| crystal | case | method | remark | result |
|---|---|---|---|---|
| β-Ga2O3 (010) surface without adsorbates | surface O atom (bonded to H and 2 Ga; donating an H bond to O; 0.2 Å below the adsorbate-free surface's top heavy atom) beside reacted hexafluoroacetylacetone (enol) (split into C5HF6O2 (on Ga and O) and H (on O)), adsorption density 0.73 nm⁻² | r2SCAN on r2SCAN+rVV10 geometries | the surface is metastable, as it has a lower form; other products may be lower | ground-state Bader charge of O -1.35 e; QTAIM charge of O in the presence of the core hole, including the hole's charge -0.84 e |
| NH2N(ads) → NHN(ads) + H(ads) on the Mo(110) surface | - | harmonic transition-state theory on RPBE//rev-vdW-DF2 | - | log10 of the forward rate constant in s⁻¹ at 200 °C 4.0; log10 of the forward rate constant in s⁻¹ at 300 °C 5.7; log10 of the forward rate constant in s⁻¹ at 400 °C 6.8; log₁₀(k_−1/s⁻¹), reverse step, per site with θ = 1 for each reacting adsorbate, T = 300 °C -0.4 |
| ferroelectric orthorhombic HfO2 | Ti(Hf) defect, total magnetization (μB): 0 for q = 0, 1 for q = -1 | HSE06 + one-dimensional multiphonon theory | depends on where the coupling is taken; such values missed their lab check badly, and real capture can be far faster | electron capture cross section by direct multiphonon emission at 300 K for the defect in charge state 0 9.2e-18 cm²; electron capture cross section by direct multiphonon emission at 150 K for the defect in charge state 0 4.1e-18 cm²; electron capture cross section by direct multiphonon emission at 450 K for the defect in charge state 0 2.7e-17 cm²; electron trapping coefficient at 300 K via direct multiphonon emission, trap charge state 0 prior to capture 7.8e-11 cm³/s; thermal activation energy of σ_n near 300 K, electron capture at q = 0 0.06 eV |
| amorphous Al2O3 with 7.2 OH per 100 Å² of surface | reaction O-H* + Mo(PhEt)2 → O-Mo(PhEt)(PhEt·H)* (Mo(PhEt)2 = bis(ethylbenzene)molybdenum) at a full inhibitor layer of butylphosphonic acid (bound by BuPO3H2 + OH* → PC4H10O3* + H2O; 5.4 per nm²), less one molecule per cell,, A = 1.11 nm², P = 10 Pa | transition-state theory on rev-vdW-DF2//r2SCAN+rVV10 | not checked against measurements; crowded by its periodic images; from a constrained structure, not a true saddle; one patch of a glass that a learned potential made; the reference layer relaxed to a lower form; the slab has a lower form; with estimated vibrations | base-10 logarithm of the unimolecular rate constant from the adsorbed state in s⁻¹ at 250 °C -72.5 |